Q: What does r2SCAN+rVV10 give for the etch step (*Ge)(*GeF)GeF2 + Br2(g) → (*Ge)GeBrF2 + *GeBrF (Br2 breaking the Ge-Ge chain bond; once the site has reacted with 1 F2) on mono-F-terminated Ge(110), one F per top-layer Ge (1.36 nm² cell)?
A: The length of the new Ge-Br bond in the product (shorter of two) is 2.26 Å and the length of the new Ge-Br bond in the product (longer of two) is 2.27 Å.